When LaIrPtSi2 in P4/nmm is calculated with SevenNet-l3i5 (machine-learned potential), the lowest zone-center optical phonon frequency (negative if imaginary) is 59.88 cm⁻¹.
When CdHg7S5Se3 in P3m1 is calculated with SevenNet-0 (machine-learned potential), the lowest zone-center optical phonon frequency (negative if imaginary) is 11.82 cm⁻¹.